Simulation summary

Q: What does EV93 give for monoclinic RbCsTl2BrCl3 (Pm)?
A: The electron effective mass m* is 0.55 mₑ.